TlCaInCl6 (space group #163) / r2SCAN+rVV10 / ab-plane effective electron mass: 1.3 m_e / me*[001]: 1.3 m_e
Rb3BiO3 (space group #198) / r2SCAN meta-GGA / average partial charge on rubidium by Bader partitioning: 0.82 e / average partial charge on bismuth by Bader partitioning: 1.47 e / average partial charge on oxygen by Bader partitioning: -1.31 e